First-principles data

| Compound | System | Functional | Remark | Result |
|---|---|---|---|---|
| COOH/MoSi2(110) (tetragonal phase, Mo/Si-terminated) | - | rev-vdW-DF2 | this method missed its lab check | formation energy (against H2O(g), CH4(g) and H2(g)) 1.12 eV |
| amorphous indium gallium zinc oxide (In:Ga:Zn = 1:3:6 in atomic ratio) with interstitial oxygen | at a site where it rests at charge 0 as a peroxide ion, with O bonded to Ga at 1.93 Å, Ga at 1.95 Å, and O bonded to Zn at 1.97 Å, Zn at 2.05 Å, Fermi level at the conduction band minimum, against ½O2 | HSE06 (relaxed in HSE06) | a learned potential made the glass; not checked against measurements, and a related check on crystals missed; one site in one model; includes a lasting rearrangement of the glass | formation energy (charge -1) -0.16 eV |
| F_O defect in a-In-Ga-O (In/Ga = 2/1) | O site initially coordinated by four In (2.12, 2.15, 2.24, 2.26 Å), Fermi level at the CBM, chemical potentials from ½F2 and ½O2 | DD-PBE0 | a learned potential made the glass; not checked against measurements; one site in one model | formation energy (charge +1) -0.75 eV; formation energy (charge -1) 0.65 eV |
| CH3CHCHC adsorbed on the Si-terminated TiSi(210) surface (b < c < a) | - | r2SCAN+rVV10//rev-vdW-DF2 | the same calculation in rev-vdW-DF2 missed its lab check | formation energy (against CH4(g) and H2(g)) 3.95 eV |
| TaHCp2 adsorbed on N-terminated ε-TaN(10-11) | - | RPBE//rev-vdW-DF2 | the same calculation in rev-vdW-DF2 missed its lab check; a pose with a barely broken bond is lower; some starts fell apart, so it may be short-lived | formation energy (against Ta(s), CH4(g) and H2(g)) 11.41 eV |
| CH2C adsorbed on Si-terminated TaSi2(10-12) | - | rev-vdW-DF2 | this method missed its lab check | formation energy (against CH4(g) and H2(g)) 1.79 eV |
| adsorbed CH3C(CH2)CH2 on the Ru/Si-terminated (110) surface of CsCl-type RuSi | - | optB88-vdW//rev-vdW-DF2 | the same calculation in rev-vdW-DF2 missed its lab check | formation energy (against CH4(g) and H2(g)) 2.82 eV |
| interstitial H near the interface of amorphous HfO2 on amorphous Al2O3 | 0.3 Å into the amorphous Al2O3 from interface 2, bonded to 1 O at charge +1, bonded to 2 Hf at charge -1, Fermi level at the VBM of amorphous HfO2, against H2 molecules | hybrid DFT (HSE06) | one site in one model; its depth differs with its charge; not checked against measurements | formation energy (charge +1) -2.75 eV |
| AlHF adsorbed on Al-terminated Al3Ti(110) | - | RPBE//rev-vdW-DF2 | the same calculation in rev-vdW-DF2 missed its lab check | formation energy (against Al(s) and HF(g)) -1.71 eV |
| one excess H2O in molecular or dissociated (2 OH) form in a-InGaZnO (In/Ga/Zn = 2/1/1) | at a site beside a void where it rests at charge 0 as two hydroxyls, with O bonded to Zn at 2.06 Å, In at 2.11 Å, and O bonded to Ga at 1.85 Å, Zn at 2.04 Å, Fermi level at the conduction band minimum, against water vapour | HISS | a learned potential made the glass; not checked against measurements, and a related check on crystals missed; without dispersion; one site in one model | formation energy (charge 0) -1.42 eV |
| MoH2(cyclo[CCHCHCHCH])Cp adsorbed on Mo(321) | - | RPBE//rev-vdW-DF2 | the same calculation in rev-vdW-DF2 missed its lab check; some starts fell apart, so it may be short-lived | formation energy (against Mo(s), CH4(g) and H2(g)) 10.72 eV |
| CH2CNHCH adsorbate on Ru(0001) | - | RPBE//rev-vdW-DF2 | the same calculation in rev-vdW-DF2 missed its lab check | formation energy (against CH4(g), NH3(g) and H2(g)) 4.39 eV |
| interstitial F in amorphous InGaZnO4 (cooled at 270 K/ps) | at a site where it rests at charge -1 as a fluoride ion, with F bonded to Zn at 2.02 Å, Zn at 2.16 Å, In at 2.22 Å, Fermi level at the conduction band minimum, against ½F2 | DD-PBE0 | a learned potential made the glass; not checked against measurements; one site in one model | formation energy (charge -1) -3.51 eV |
| CH3CH(CH3)NH adspecies on the Si termination of NiSi2(111) | - | optB88-vdW//rev-vdW-DF2 | the same calculation in rev-vdW-DF2 missed its lab check | formation energy (against CH4(g), NH3(g) and H2(g)) 0.89 eV |
| CH2CHCHC adsorbed on Rh(111) | - | optB88-vdW//rev-vdW-DF2 | the same calculation in rev-vdW-DF2 missed its lab check | formation energy (against CH4(g) and H2(g)) 3.30 eV |
| Cl_O defect in a-In-Ga-O (In/Ga = 1/5) | O site with O–Ga bonds of 1.84, 1.84 and 1.92 Å before defect formation, ε_F at the CBM, μ = ½E(Cl2) and ½E(O2) | hybrid DFT (HSE06) | a learned potential made the glass; not checked against measurements; one site in one model; includes a lasting rearrangement of the glass | formation energy (charge +1) 2.92 eV; formation energy (charge -1) 2.80 eV |